PBEsol gives the band of the O-H stretch of weakly hydrogen-bonded OH bonded to Al and Si (one mode per cell) at the reacting site before the step Al-O-H* + Hf(NMe2)4 → Al-O-Hf(NMe2)3* + HNMe2 (earlier: AlMe3 monomer binds at O-H and loses Me as CH4, then H2O replaces the grafted group's Me with OH, releasing CH4 (twice)) on Q³ α-cristobalite SiO$_2$(101) surface (4.9 SiOH nm⁻²) (cell area 1.6 nm²) a d$_{avg}$ of the bonds involved in the stretching mode of 0.997 Å.